First-principles data

NiVO4 in C2/c, temperature: 300
functional: r2SCAN
four-phonon (4ph) share of scattering among the phonons responsible for heat transport at 300 K from the Peierls–Boltzmann equation in r2SCAN: 3.3 %
MFP below which phonons contribute 50% of κ_lat at 300 K (r²SCAN, BTE): 37.6 nm

tetragonal V8O in I4/mmm, temperature: 300
functional: r2SCAN
four-phonon (4ph) share of scattering among the phonons responsible for heat transport at 300 K from the Peierls–Boltzmann equation in r2SCAN: 8.1 %
MFP below which phonons contribute 50% of κ_lat at 300 K (r²SCAN, BTE): 68.9 nm